Computed values

1. methyl-terminated amorphous SiO<sub>2</sub> with residual OH (2.8 Si-CH<sub>3</sub> and 1.4 OH per nm²), a model of SiOCH, reaction pyrrole → NC4H4* + H* (by N-H scission, opening one of the surface's Si-O bonds), 1.45 nm² cell: optB88-vdW//r²SCAN+rVV10 (remark: r2SCAN+rVV10 missed its lab check on barriers; one patch of a glass that a learned potential made; the slab may have a lower form) activation barrier (from the adsorbed state) 2.13 eV, transition-state energy (relative to the separated reactants) 1.32 eV
2. clean Si(001)-(2×1) surface, reaction Si2H6(g) → Si2H5* + H* (dissociative adsorption) at facing atoms of two dimer rows (bare Si and bare Si), 2.36 nm² cell: rev-vdW-DF2//r²SCAN+rVV10 (remark: r2SCAN+rVV10 missed its lab check on barriers; a state with two lone dangling bonds may have a lower, spin-polarized form; the saddle may be that of another motion) activation barrier (from the adsorbed state) 0.03 eV, transition-state energy (relative to the separated reactants) -0.58 eV, reverse barrier 1.34 eV, overall barrier (largest rise from any state to a later one) 0.03 eV
3. clean Ge(001)-(2×1) surface with Si as the topmost atomic layer, reaction SiHCl3(g) → SiHCl2* + Cl* (dissociative adsorption; the two halves go to facing atoms of two dimer rows) at whichever two nearby dimer atoms give the lowest path (bare Si and bare Si), 2.56 nm² cell: r²SCAN+rVV10 (remark: this method missed its lab check on barriers; a barrierless path may exist) activation barrier (from the adsorbed state) 0.17 eV, transition-state energy (relative to the separated reactants) -0.31 eV, reverse barrier 1.55 eV, overall barrier (largest rise from any state to a later one) 0.17 eV